Calculated properties

DFT-r2SCAN predicts that NiFe(100) (Pmmn, #59) (d_slab = 6.3 Å) (remark: doubtful: it includes the strain energy of another functional's geometry) has a surface formation energy of 2.38 J m⁻².
DFT-PBEsol gives B20 manganese silicide(001) (P2_13, #198) (d_slab = 9.0 Å) (remark: doubtful: it includes the strain energy of another functional's geometry) a surface formation energy of 2.44 J m⁻².
revPBE predicts that MnP-type platinum monogermanide(010) (d_slab = 5.5 Å) (remark: doubtful: it includes the strain energy of another functional's geometry) has a surface formation energy of 1.07 J m⁻².
DFT-PBEsol predicts that W2CO(11-20) (P3m1, #156) (d_slab = 7.3 Å) has a surface formation energy of 1.02 J m⁻².